hydroxylated monoclinic HfO2(-111), with 2.3 terminal OH and 2.3 bridging OH per nm², C atom (bonded to 3 H and N; one of 4 alike) of intact adsorbed W(NtBu)2(NMe2)2, coverage 0.57 per nm²
functional: HSE06 ΔSCF on r2SCAN+rVV10 geometries
remark: its lab check passed, but had no case like this; at best metastable, as a reacted form is lower
BE(C 1s) relative to E$_{vac}$ of the surface prior to adsorption (single-line experimental calibration): 289.88 eV